[r2SCAN+rVV10] a-AlN, reaction Al-N + CH3OH → Al-OCH3 + H-N of one molecule with one Al-N bond, at one 1.9 Å bond picked for a low transition state, with the attacked Al bonded to 4 N, and the leaving N to 5 Al at angles of 85°, 96°, 104° and 133° to the bond, in the product (remark: a learned potential made the glass; other bonds change too; the attacked bond doesn't fully break): r(Al_attacked–N_leaving) = 2.11 Å, d(Al–O) between the attacked atom and the O from the molecule = 2.23 Å, interatomic distance between the reacting molecule's O and the migrating H = 1.49 Å, N(leaving)–H(transferred) distance = 1.07 Å